crystal; case; functional; remark; result
baddeleyite-type hafnium dioxide; C-Mg pair (C_O–Mg_Hf), charge -1, spin 1/2, on the O site with 3 Hf at a mean 2.08 Å, about C1 symmetry, nucleus: O with 4 Hf at 2.11 to 2.28 Å, 2.54 Å from the atom with the most spin; r2SCAN on HSE06 geometries; this charge is never the stable one; spin-up minus spin-down electron count in the atom's Voronoi cell 0.034 electrons
4H-carborundum; pair made of Sc incorporated on the Si sublattice and vanadium incorporated on the Si sublattice, 4H polytype, charge -1, spin 1/2, on the quasi-cubic site of Si and the quasi-cubic site of Si, about C1 symmetry, nucleus: Sc with 4 C at 2.10 to 2.14 Å, part of the defect, 3.09 Å from the atom with the most spin; HSE; -; "spin-up minus spin-down electron count in the atom's Voronoi cell -0.007 electrons; l = 0 projected spin population in the atom's PAW sphere -0.001 electrons; p-projected spin magnetization within the atom's PAW sphere -0.002 electrons; d-orbital spin population in the atom's PAW sphere -0.008 electrons"